diffusive transport of tungsten along the Σ5[001](210) symmetric tilt GB in molybdenum (bcc) | RPBE (remark: the same calculation in r2SCAN missed its lab check; may depend on the cell's width) | energy of the pair of substitutional W and a vacancy on Mo sites above the most stable state of W there 0.53 eV